First-principles data

## monoclinic Cu3AgCd2Si2Te8 (C2, No. 5)
HSE06 results
average volume per atom: 29.0 Å3/atom

## C10Br8N2 (P21/c), at 3 GPa
optPBE-vdW results
average volume per atom: 18.1 Å3/atom

## orthorhombic BaSr2Hg4 (Immm, No. 71)
r2SCAN results
average volume per atom: 33.0 Å3/atom

## VPd2Au (P4/mmm)
SevenNet-0 (machine-learned potential) results
average volume per atom: 15.4 Å3/atom

## TiRuRhAl (F-43m), -2.4% biaxial strain in the (110) plane
PET-MAD-S 1.6 (machine-learned potential) results
average volume per atom: 13.5 Å3/atom

## hexagonal WSSe (P-6m2, No. 187), -0.5% (0001) biaxial strain
GFN1-xTB (tight binding) results
remark: doubtful: it relaxed to a cell whose proportions differ from the given one's by over 8%
average volume per atom: 17.7 Å3/atom

## tetragonal Hf2CrIr (P4/mmm, No. 123)
PBEsol results
average volume per atom: 16.5 Å3/atom

## rhombohedral NiCu4Al2 (R-3m, No. 166), +2.4% uniaxial strain parallel to [11-20]
PBEsol results
average volume per atom: 12.2 Å3/atom

## cubic V6CrGe (Pm-3, No. 200)
PBEsol results
average volume per atom: 12.8 Å3/atom

## rhombohedral PbInAsSe (R3m, No. 160)
PBEsol results
average volume per atom: 33.1 Å3/atom

## rhombohedral Pb2CdSnTe4 (R3m, No. 160)
PBEsol results
average volume per atom: 31.1 Å3/atom

## tetragonal Fe4IrNiSi2 (P-4m2, No. 115)
PET-OMat-S (machine-learned potential) results
average volume per atom: 11.8 Å3/atom

## trigonal Fr4K2ICl5 (P-3m1, No. 164), external pressure of 6 GPa
HSE06 results
average volume per atom: 33.6 Å3/atom

## Hf3Co6B3Si2Ge (Fmm2)
HSE06 results
average volume per atom: 11.6 Å3/atom

## rhombohedral Mg2CdHg4Te7 (R3m, No. 160)
PET-MAD-S 1.6 (machine-learned potential) results
average volume per atom: 35.0 Å3/atom

## tetragonal AgCuInGaSe4 (I-4, No. 82), +2% (100) biaxial strain
PET-OMat-S (machine-learned potential) results
average volume per atom: 25.9 Å3/atom

## cubic Li6PO5I (F-43m, No. 216), +2% (001) biaxial strain
r2SCAN results
average volume per atom: 11.7 Å3/atom

## orthorhombic Hf4Ga3Al (Pmm2, No. 25)
r2SCAN results
average volume per atom: 18.7 Å3/atom

## monoclinic Hf2CoSi2 (C2/m, No. 12)
MACE-MPA-0 (machine-learned potential) results
average volume per atom: 15.5 Å3/atom

## monoclinic Ca2RuCu3O6 (C2/m, No. 12)
r2SCAN results
average volume per atom: 13.9 Å3/atom

## trigonal VMoP2 (P-3m1, No. 164)
r2SCAN results
average volume per atom: 13.9 Å3/atom

## tetragonal Ag3LaZr2 (P4/mmm, No. 123)
SevenNet-l3i5 (machine-learned potential) results
average volume per atom: 22.9 Å3/atom

## Sn2C3Si3 (Amm2)
SCAN+rVV10 results
average volume per atom: 15.1 Å3/atom

## tetragonal Co4IrRhSi2 (P-4m2, No. 115)
PET-OMat-S (machine-learned potential) results
average volume per atom: 11.9 Å3/atom